Computed values

Formula & Symmetry & System & experimental value & Method & WF [eV] \\
\hline
Pt-Cu-Al compound PtCuAl₄ & No. 123 & (101)-oriented surface, 10.1 Å thick layer & - & r²SCAN & 4.12 \\
C11b Si₂W & - & (110)-oriented surface, 6.8 Å thick layer & Si2W (I4/mmm): work function 4.7 eV (300 K) & r2SCAN+SOC & 4.32 \\
Co & - & (111) film, about 14 Å thick & - & GGA-PBE & 4.99 \\
Ni-Zn-Sn compound NiZnSn₂ & No. 164 & (101̄0)-oriented surface, 11.0 Å thick layer & - & LDA & 4.53 \\
VW₃Si₈ (vanadium tungsten silicide) & No. 71 & (010)-oriented surface, 7.9 Å thick layer & - & r2SCAN+rVV10 & 4.57 \\
WMoGeSi3 & Amm2 & (010) surface, 9.1 Å film & - & r²SCAN & 4.27 \\
HfTiSi2 & Pmc21 & (010) surface, 10.2 Å film & - & vdW-DF-cx & 3.73 \\
C54 Si₂Ti & - & (001)-oriented surface, 12.8 Å thick layer & Si2Ti (Fddd): work function 3.95 eV & GGA-PBE & 3.74 \\